{"compound": "Ta2NbC3", "space_group": "Immm", "method": "GGA-PBEsol", "unit-cell parameter a [Å]": 3.143, "b-axis length [Å]": 4.445, "unit cell dimension c [Å]": 9.431, "mass density [g/cm3]": 12.37, "mean NN distance [Å]": 2.217, "shortest Ta–neighbor distance in the first coordination shell [Å]": 2.214}